Calculated properties

We ran RPBE on Pt4SeS3 (space group P-4m2) (remark: +2.74 eV on another face) and found that its RPBE adsorption energy difference ΔE_O − ΔE_CO is 3.22 eV.